Calculated properties

Calculations on a single gas-phase pair of neutral Kr and Rh atoms (energies in the center-of-mass system, collision at zero impact parameter, lowest state found) with scalar-relativistic CCSD(T) (remark: not checked against measurements; a point of its curve is missing) yield a classical turning point at 1 eV of 2.075 angstrom. With r2SCAN, we obtain for an O atom (neighbours Ga at 1.91 Å (which has 4 O), In at 2.05 Å (5 O), In at 2.14 Å (5 O); 2.52 Å from the defect) at an O vacancy holding one H (charge -1; as H on metal; the missing O was bonded to 2 In, 1 Ga and 1 Zn; nearest metals Ga at 1.9 Å, Zn at 2.1 Å, In at 2.2 Å, In at 2.4 Å and In at 3.6 Å) in amorphous In-Ga-Zn-O (In:Ga:Zn = 3:2:1) (remark: not checked against measurements; a learned potential made the glass; it may ionize in a larger cell; metals trap two of the electrons, and in HSE06 such forms are almost never as stable as charge +1; without the cell's charged background, about 0.2 eV higher per unit of positive charge; with the core hole its sign may differ) an initial-state ΔBE(O 1s) vs. the O mean in the defect-free film of -0.75 eV and an initial-state O 1s core-level binding energy shift relative to the same atom in the defect-free structure of -0.67 eV. Calculations on a C atom (in C2H5Zn; bonded to 2 H, C and Zn) of the adsorbed product of the step ZnEt2 → ZnEt* + Et* on adsorbate-free wurtzite-type ZnO(10$\bar{1}$0) (areal coverage of 0.75 per square nanometer) with HSE06 ΔSCF on r2SCAN+rVV10 geometries (remark: its lab check passed, but had no case like this; the product may have lower forms) yield a C 1s binding energy (referenced to the vacuum level of the adsorbate-free surface, calibrated to one measured line) of 289.25 eV. With BEEF-vdW on rescaled rev-vdW-DF2 geometries, we obtain for interstitial F in the subsurface of Si-terminated tetragonal WSi$_{2}$(112) (least strongly bound atom of the F adlayer (4.8 nm⁻², 4 per cell), lowest-energy site at a depth of up to 2.15 Å, other adatoms remaining on the surface) (remark: the same calculation in rev-vdW-DF2 missed its lab check on pure metals; a host atom moved far off its site) a relative energy vs. surface F of 4.21 eV.